Computed values

| Crystal | Case | Method | Remark | Thermodynamic threshold energy at 0 K [eV] |
|---|---|---|---|---|
| the gas-phase dissociative ionization e⁻ + GeH2(PMe3) → GeH(PMe3)⁺ + H + 2 e⁻ | - | PBE0-D3(BJ)//ωB97X-D3(BJ) | not checked against measurements | 8.98 |
| dissociative ionization of gaseous SeO2(OH)2 by electron impact to give SeO2(OH) + OH⁺ + 2 e⁻ | - | PBE0-D3(BJ)//ωB97X-D3(BJ) | not checked against measurements | 15.64 |
| gas-phase dissociative ionization e⁻ + PdH(acac) → PdH + acac⁺ (rearranged) + 2 e⁻ | acac: acetylacetonato | r²SCAN-D4//ωB97X-D3(BJ) | not checked against measurements | 11.20 |
| gas-phase dissociative ionization e⁻ + TeEtF → TeF + C2H5⁺ + 2 e⁻ | - | B2GP-PLYP-D3(BJ)//ωB97X-D3(BJ) | not checked against measurements | 10.28 |
| gas-phase dissociative ionization e⁻ + Nb(NEt2)2 → Nb(NEt2)⁺ (rearranged) + NEt2 + 2 e⁻ | - | PBE0-D3(BJ)//ωB97X-D3(BJ) | not checked against measurements | 9.24 |
| electron-impact fragmentation of InCl2(NiPr2) gas into the cation InCl(NiPr2)⁺ and the atomic anion Cl⁻ | - | r²SCAN-D4//ωB97X-D3(BJ) | not checked against measurements | 6.82 |
| TaCl⁻ formation through loss of neutral NH2 in DEA to gaseous TaCl(NH2) | - | PBE0-D3(BJ)//ωB97X-D3(BJ) | not checked against measurements; a ground state's spin is unsure | 3.43 |
| gas-phase dissociative ionization e⁻ + Ir(CO)(PMe3) → Ir(CO) + PMe3⁺ + 2 e⁻ | - | B2GP-PLYP-D3(BJ)//ωB97X-D3(BJ) | not checked against measurements | 10.19 |
| Cl⁻ production by DEA to gas-phase MoCl3Br2 with MoCl2Br2 as the neutral fragment | - | ωB97M-V//ωB97X-D3(BJ) | not checked against measurements | -1.91 |
| the gas-phase dissociative electron attachment e⁻ + SeHF → SeH⁻ + F | - | CCSD(T)//ωB97X-D3(BJ) | not checked against measurements | 1.15 |
| e + YCl2I → Cl + YClI+ + 2e (dissociative ionization, gas phase) | - | PBE0-D3(BJ)//ωB97X-D3(BJ) | not checked against measurements | 11.75 |
| e + HfCl3I → I + HfCl3+ + 2e (dissociative ionization, gas phase) | - | CCSD(T)//ωB97X-D3(BJ) | not checked against measurements | 11.45 |
| gas-phase electron-impact dissociative ionization Mo(PH3) + e⁻ → PH3⁺ + Mo + 2e⁻ | - | B2GP-PLYP-D3(BJ)//ωB97X-D3(BJ) | not checked against measurements; a species has a lower, rearranged form | 9.93 |
| gas-phase dissociative electron attachment e⁻ + SbEtCl2 → SbEtCl + Cl⁻ | - | PBE0-D3(BJ)//ωB97X-D3(BJ) | not checked against measurements | -0.05 |
| gas-phase dissociative ionization e⁻ + GeCl3(OiPr) → GeCl2(OiPr) + Cl⁺ + 2 e⁻ | - | r²SCAN-D4//ωB97X-D3(BJ) | not checked against measurements | 16.79 |
| dissociative electron attachment to gas-phase CF2=CH forming C2HF⁻ + F | parent molecule: 2,2-difluorovinyl radical | ωB97M-V//ωB97X-D3(BJ) | not checked against measurements | 3.00 |